DFT results

α-cristobalite SiO2(101) with 2.4 OSiMe3 and 2.4 OH per nm², C atom (in a molecule with no bond to the surface; bonded to H, O and C) of intact adsorbed benzaldehyde, coverage 0.61 per nm² by HSE06 ΔSCF on r2SCAN+rVV10 geometries (remark: not checked against measurements; one of several forms of this termination; at best metastable, as a reacted form is lower; less sure, as electrons probably drifted into a level that the hole pulls down) -> core-level C 1s binding-energy shift (relative to C bonded to H, O and C in gaseous benzaldehyde) -0.63 eV
S(ads) on the (Si,Ti)-terminated (210) face of TiSi, axes b < c < a, 1.0 S atoms/nm², most stable site by rev-vdW-DF2 -> maximum relaxation distance of any host atom 0.22 angstrom, lattice distortion energy of the host 0.20 eV
amorphous In-Ga-O with In:Ga = 1:2, O atom (bonded to 1 In and 2 Ga; 3.78 Å from the defect) at an O vacancy holding two H (charge +2; as one H on metal and a hydroxyl; the missing O was bonded to 3 Ga; nearest metals Ga at 2.0 Å, Ga at 2.1 Å, Ga at 2.3 Å, Ga at 2.8 Å and Ga at 3.1 Å) by HSE06 on r2SCAN geometries (remark: such values missed their lab check; a learned potential made the glass) -> electric quadrupole coupling constant C_Q of the O-17 nucleus 4.48 MHz
amorphous In-Ga-Zn oxide (In:Ga:Zn = 3:2:1), Zn atom (bonded to 4 O; 3.49 Å from the defect) at interstitial H (charge +1; as a hydroxyl; nearest metals Ga at 2.4 Å, Zn at 2.5 Å, Ga at 2.8 Å, Zn at 2.9 Å and Ga at 3.1 Å) by r²SCAN (remark: not checked against measurements; a learned potential made the glass; without the cell's charged background, about 0.2 eV higher per unit of positive charge; with the core hole its sign may differ) -> initial-state zinc 1s core-electron binding energy minus its mean value in the film without defects 0.12 eV, Zn 1s binding energy shift in the initial-state approximation, relative to the same atom without the defect -0.01 eV